First-principles data

free-standing brookite TiO₂(100) slab with 6 cation layers, indices for (a, b, c) = (9.2, 5.4, 5.1) Å, 1 HF(ads) per 28 Å² on each side by one-shot HSE06 on r2SCAN+rVV10 orbitals and geometries (remark: this method missed its lab check; sensitive to the arrangement of H; the k-mesh can miss a band edge) => depth of the bulk valence band maximum below the average of the two surface vacuum levels 8.89 eV
freestanding (101)-oriented Hf₀.₅Zr₀.₅O₂ thin film 8 cation layers thick, cut from the ferroelectric orthorhombic Pca2_1 phase, spontaneous polarization along c, Hf/Zr/Hf/Zr plane sequence, top and bottom surfaces each with 4 H₂O added per 37 Å² by one-shot HSE06 on r2SCAN+rVV10 orbitals and geometries (remark: not checked against measurements; it may have no barrier to the lower form; some molecules are loosely bound and turn easily; sensitive to the arrangement of H; only metastable; the k-mesh can miss a band edge) => ionisation energy E_I on the P+ side 4.52 eV, ionisation energy I of the surface with negative bound charge 6.76 eV
unsupported 6-cation-layer ZrO₂ (100) slab cleaved from the monoclinic P21/c phase, adsorbate density 3 H₂O/28 Å² on each face by r2SCAN+rVV10 (remark: not checked against measurements; some molecules are loosely bound and turn easily; sensitive to the arrangement of H; the k-mesh can miss a band edge) => average ionization potential of the two surfaces 6.55 eV, mean electron affinity of the two faces 2.25 eV, theoretical E_gap (counting any surface states) 4.30 eV
freestanding (001)-oriented HfO₂ thin film 4 cation layers thick, cut from the ferroelectric orthorhombic Pca2_1 phase, polar c axis, 1×2 supercell, 1 O²⁻ added to the positive surface and as many removed from the negative surface per 52 Å² cell, surfaces labeled by the as-cut polarization by one-shot HSE06 on r2SCAN+rVV10 orbitals and geometries (remark: not checked against measurements; the film left that phase as it relaxed, and what it became depends on the search; the k-mesh can miss a band edge) => ionisation energy E_I on the P+ side 8.17 eV, ionisation energy I of the surface with negative bound charge 7.88 eV, electron affinity (positive polarization face) 3.27 eV, EA (negative polar face) 2.98 eV, theoretical E_gap (counting any surface states) 4.90 eV